AlCuPt₄ [P2/m] by DFT-r2SCAN -> net magnetization 0.00 μ_B/atom